Calculated properties

## LiCu (space group P4/mmm)
DFT (PBEsol) results
remark: doubtful: the cell and its end members may not have kept one structure
mixing energy relative to Li and Cu in the Fm-3m structure: 28.74 meV atom⁻¹